Simulation summary

Formula, Symmetry, Case, Theory, Remark, Surface energy σ [J m-2], measured
(010) W2MoGe2Si4 surface, "Imm2, No. 44", film thickness 9.8 Å, SevenNet-l3i5 (machine-learned potential), -, 2.07, -
(001) W2Re surface, "Fmmm, No. 69", film thickness 19.8 Å, DFT-LDA, -, 3.73, -
(001) tetragonal molybdenum dioxide surface, -, film thickness 8.0 Å, DFT (PBE), "doubtful: a missing or small moment may come from starting with too little spin, or none", 1.24, -
(10-10) wurtzite gallium arsenide surface, -, film thickness 13.9 Å, PBE+D3(BJ), doubtful: it includes the strain energy of another functional's geometry, 0.73, "GaAs (F-43m): surface energy 0.76 J/m² (single crystal, (110) face, double cantilever beam)"
(100) TiMn2Sn surface, "Ama2, No. 40", film thickness 4.4 Å, DFT (PBEsol), doubtful, 1.56, -
(001) orthorhombic nickel germanide surface, "Pnma, No. 62", film thickness 8.6 Å, PET-OMat-S (machine-learned potential), -, 1.24, -
PdSe2, Pa-3, "(001) surface, 15.8 Å film", DFT-LDA, doubtful: it includes the strain energy of another functional's geometry, 0.52, -
(11-20) MgScAlO4 surface, "R3m, No. 160", film thickness 8.2 Å, revPBE, doubtful: it includes the strain energy of another functional's geometry, 1.16, -
Ga2Al3P2As3, Imm2, "(100) surface, 4.0 Å film", PET-OMat-S+D3(BJ) (machine-learned potential), -, 0.81, -
(100) TiSiGe surface, "C2/m, No. 12", film thickness 13.7 Å, DFT (r2SCAN), doubtful: it includes the strain energy of another functional's geometry, 1.47, -
(010) CoFe surface, "Imma, No. 74", film thickness 4.0 Å, PET-OMat-S (machine-learned potential), -, 2.31, -
(110) Ga2AlAs3 surface, "Cmc2_1, No. 36", film thickness 11.8 Å, DFT (r2SCAN), -, 0.69, -